Computed values

compound, system, theory, remark, distance from Ca to its nearest neighbor [Å]
extra Ca atom in H-free amorphous silicon oxycarbide with 9% C, "charge state q = 0, lowest-energy site per supercell, averaged over supercells", DFT (r2SCAN), this method missed its lab check; the glass is a bond-switching model, 2.16
Ca_i in amorphous SiO2, "charge state q = +1, lowest-energy site per supercell, averaged over supercells", DFT (r2SCAN), this method missed its lab check; a learned potential made the glass, 2.12